Simulation summary

1. amorphous InGaZnO4, H that isn't a hydroxyl's at an O vacancy holding one H (charge 0; with one electron trapped on metals): r2SCAN (remark: not checked against measurements; a learned potential made the glass; such forms are almost never the stable ones; most sites may ionize in a larger cell; some sites aren't minima in HSE06; some sites ionize in HSE06) average isotropic ¹H hyperfine coupling constant over 16 sites 63 MHz, A<sub>iso</sub>(¹H) (min. of 16 sites) 4 MHz, maximum isotropic hfc constant for ¹H (16 sites) 278 MHz, 1σ spread in A<sub>iso</sub>(¹H) across 16 sites 75 MHz, isotropic ¹H hyperfine coupling (mean over the 4 sites where it's bonded to 1 Ga) 102 MHz, isotropic ¹H hyperfine coupling (mean over the 3 sites where it's bonded to 1 Ga and 1 Zn) 49 MHz
2. amorphous SiO<sub>2</sub> surface with an OH density of 4.1 nm⁻², reaction O-H* + (O)2TaCl3* → (O)3TaCl2* + HCl (later ligand exchange; following O-H* + TaCl5 → O-TaCl4* + HCl and then O-H* + O-TaCl4* → (O)2TaCl3* + HCl; the grafted Ta is bonded to two O of the surface), 1.45 nm² supercell: r2SCAN+rVV10 (remark: one patch of a glass that a learned potential made) Bader charge on the reacting O atom in the transition state -1.47 e, Bader charge on the reacting H atom in the transition state 0.46 e, Bader charge on the reacting Ta atom in the transition state 2.87 e, Bader charge on the reacting Cl atom in the transition state -0.47 e
3. Ru(0001) (clean surface), surface Ru atom (bonded to H and 9 Ru; level with the adsorbate-free surface's top heavy atom; one of 2 alike) beside the adsorbed product of the step C5H5* → C5H4* + H* (earlier: Cp is adsorbed alone), 0.99 nm⁻² coverage: r2SCAN on r2SCAN+rVV10 geometries (remark: the product may have lower forms) ground-state q<sub>Bader</sub>(Ru) 0.01 e, Bader charge of Ru with the core hole (hole charge included) -0.27 e
4. diamond cubic silicon, complex of an Al substitutional and the C interstitial (Al<sub>Si</sub>–C<sub>i</sub>), charge -1, Cs symmetry, local vibrational mode: the highest of 3: HSE06 at r2SCAN's lattice vibrational wavenumber in the harmonic approximation using a cell with 64 sites and a single k point 1117 cm⁻¹
5. molybdenum (Mo) [Im-3m, no. 229], freestanding 1.78-nm-thick (110)-oriented thin film, slab of 8 atomic layers, ordered H adlayer (7.1 atoms/nm²) on the top surface, 300 K, transport along [1-1-1]: r2SCAN (remark: not checked against measurements) conductance per unit width in the ballistic limit 27.2 G₀/nm, area-normalized ballistic conductance 1.18 ×10¹⁵ S/m², ballistic G/A as a fraction of the bulk value 0.982, ratio of electrical conductivity to that of the bulk for a common constant relaxation time 0.727, ballistic conductance normalized to the clean-film value in the same crystallographic direction 0.911